DFT results

PET-MAD-S 1.6+D3(BJ) (machine-learned potential) gives orthorhombic Au₂AlGaSe₄ (I222) (remark: without LO-TO splitting) an ω_max(Γ) of 387 cm⁻¹. MACE-MPA-0 (machine-learned potential) predicts that orthorhombic BaLaNSe (Pca2₁) (remark: without LO-TO splitting) has an ω_max(Γ) of 463 cm⁻¹.